{"formula": "zinc-blende Si0.5Ge0.5", "case": "W interstitial defect, an ordered alloy, charge +1, spin 1/2, about C3v symmetry, nucleus: W with 4 Si at 2.44 to 2.52 Å and 6 Ge at 2.79 to 2.87 Å, part of the defect and with the most spin", "xc": "HSE", "remark": "transition-metal guests' couplings missed their lab check; sensitive to the k-mesh; much of the isotropic part may be the PAW potential's error; the PAW potential made test molecules' isotropic parts too large; rough, as it's sensitive to the k-mesh; the orbital term is left out, and may be large; the isotropic part lacks core polarization; in a test radical the isotropic part was over 25% off the all-electron value", "A_iso(¹⁸³W) [MHz]": -35.8}
{"formula": "m-HfO2", "case": "W–Sc defect pair (W_Hf–Sc_Hf), charge -1, spin 1, about C1 symmetry, nucleus: W with 7 O at 1.99 to 2.21 Å, part of the defect and with the most spin", "xc": "HSE", "remark": "transition-metal guests' couplings missed their lab check; much of the isotropic part may be the PAW potential's error; the PAW potential made test molecules' isotropic parts too large; the orbital term is left out, and may be large; the isotropic part lacks core polarization; in a test radical the isotropic part was over 25% off the all-electron value", "A_iso(¹⁸³W) [MHz]": -178}